Computed values

- zinc- and zirconium-codoped wurtzite AlN, with 8.33% and 8.33% of cation sites occupied, respectively, stress-free, single Al₄₀Zn₄Zr₄N₄₈ special quasirandom structure, collective polarization reversal through the hexagonal-BN-like intermediate: r²SCAN+rVV10 volume per cation site at the transition state 20.58 Å3, saddle-point c/a ratio 1.278, computed Eg (at the transition state) 2.40 eV
- polar Pca2₁ HfO₂ containing Lu on 12.5% of cation sites together with compensating O-site vacancies on 3.12% of O sites, no applied stress, one quasirandom Hf₂₈Lu₄O₆₂ supercell, single-domain homogeneous reversal by way of the T phase (P4_2/nmc): r²SCAN+rVV10 (remark: the tetragonal structure is distorted) volume per cation site at the transition state 33.57 Å3, computed Eg (at the transition state) 4.52 eV